{"compound": "BaYAgTe3", "space_group": "P21/m", "method": "hybrid DFT (HSE06)", "computed minimum direct band gap [eV]": 1.25, "computed band gap with SOC [eV]": 1.02, "computed lowest direct bandgap including spin-orbit interaction [eV]": 1.06}
{"compound": "orthorhombic cadmium monouranate (CdUO4)", "space_group": "Cmmm, no. 65", "method": "r2SCAN shifted to the HSE06 gap+SOC", "direct absorption edge (α = 1 μm⁻¹) [eV]": 3.69, "computed absorption onset energy minus bandgap [eV]": 0.12, "direct absorption edge (α = 10 μm⁻¹) [eV]": 4.10, "linear absorption coefficient (direct transitions, 589 nm) [per μm]": 0.00, "theoretical maximum power conversion efficiency of a 0.5 μm thick solar cell from direct absorption [%]": 0.6}
{"compound": "orthorhombic Rb2FeCrSe4", "space_group": "Fddd, no. 70", "method": "r2SCAN+rVV10", "Cr–Se nearest-neighbor distance [Å]": 2.33, "Fe–Se nearest-neighbor distance [Å]": 2.38, "Rb–Se nearest-neighbor distance [Å]": 3.54}
{"compound": "hexagonal Hf2VB6", "space_group": "P6/mmm, no. 191", "method": "DFT (r2SCAN)", "size of the spin moment per vanadium atom with spin-orbit interaction included [μ_B]": 0.89}
{"compound": "monoclinic potassium tetrafluorocobaltate(II) (K2CoF4)", "space_group": "C2/m, no. 12", "method": "r2SCAN+U", "mean Bader basin volume V_Bader of K [Å³]": 19.1, "mean Bader basin volume V_Bader of Co [Å³]": 8.8, "mean Bader basin volume V_Bader of F [Å³]": 15.0}
{"compound": "tetragonal ScCoSi3", "space_group": "I4mm, no. 107", "method": "DFT (r2SCAN)", "mean Bader basin volume V_Bader of Sc [Å³]": 11.1, "mean Bader basin volume V_Bader of Co [Å³]": 16.0, "mean Bader basin volume V_Bader of Si [Å³]": 15.1}
{"compound": "triclinic CrW3(PO4)6", "space_group": "P1, no. 1", "method": "r2SCAN+U", "volume [Å³/atom]": 13.6}
{"compound": "LaCuZn2Al", "space_group": "Imm2", "method": "DFT (r2SCAN)", "stiffness coefficient c11 [GPa]": 126, "stiffness coefficient c12 [GPa]": 42.1, "stiffness coefficient c13 [GPa]": 75.7, "stiffness coefficient c22 [GPa]": 134, "stiffness coefficient c23 [GPa]": 67.7, "stiffness coefficient c33 [GPa]": 104}
{"compound": "trigonal Ag2Au9Ga4", "space_group": "P-3m1, no. 164", "method": "DFT (r2SCAN)", "unscreened intraband plasma energy [eV]": 6.77, "smallest principal Drude plasma energy ħω_p [eV]": 4.89, "localised surface plasmon Q factor (−ε1/ε2) for 633 nm light": 1.7, "solar absorptance αs (opaque) [%]": 21, "VLT (10 nm film) [%]": 35, "hyperbolic bandwidth [eV]": 0.00}
{"compound": "TlGaZrCl6", "space_group": "P-31c", "method": "r2SCAN+rVV10", "in-plane (ab) hole effective mass [m_e]": 3.6, "m*h,∥c [m_e]": 4.5}
{"compound": "orthorhombic MoFe6Al5", "space_group": "Cmmm, no. 65", "method": "DFT (r2SCAN)", "volume [Å³/atom]": 12.4}
{"compound": "rhombohedral La7ReCl12", "space_group": "R-3, no. 148", "method": "hybrid DFT (HSE06)", "max abs(m) in La atomic spheres [μ_B]": 0.10}
{"compound": "monoclinic Fr4Cu3F10", "space_group": "C2/m, no. 12", "method": "DFT (r2SCAN)", "Cu 3d orbital occupancy per atom": 9.1, "occupied Cu 3d band centre relative to the VBM [eV]": -2.43, "F 2p orbital occupancy per atom": 5.8, "occupied F 2p band centre relative to the VBM [eV]": -4.06}
{"compound": "Ag3BeF5", "space_group": "I4/mcm", "method": "DFT (r2SCAN)", "in-plane (ab) hole effective mass [m_e]": 1.9}
{"compound": "tetragonal Y2RuGaC", "space_group": "P4/mmm, no. 123", "method": "DFT (r2SCAN)", "compression modulus [GPa]": 116}
{"compound": "WMoTeSe2S", "space_group": "P3m1", "method": "r2SCAN+rVV10", "mean Bader basin volume V_Bader of W [Å³]": 15.1, "mean Bader basin volume V_Bader of Mo [Å³]": 13.6, "mean Bader basin volume V_Bader of Te [Å³]": 27.2, "mean Bader basin volume V_Bader of Se [Å³]": 24.2, "mean Bader basin volume V_Bader of S [Å³]": 22.4}